formula	case	theory	remark	mean length of the stretching bonds [Å]
low-cristobalite SiO$_2$(101) (single-silanol coverage: 4.9 nm⁻²)	band of the O-H stretch of weakly hydrogen-bonded OH bonded to Si (one mode per cell) at the reacting site after the step O-H* + SiH3(NiPr2) → O-SiH3* + HNiPr2, A$_{cell}$ = 1.6 nm²	rev-vdW-DF2	the product may have lower forms	0.976
dimerized Si(100)-(2×1) slab with one Si–NH$_2$ and one Si–H bond per dimer (all Si–NH$_2$ on the same side of the row)	band of the Si-N stretch of NH2 bonded to Hf and Si (one mode per cell) at the reacting site after the step N-H* + HfCl4 → N-HfCl3* + HCl, A$_{cell}$ = 1.2 nm²	rev-vdW-DF2	the product may have lower forms	1.849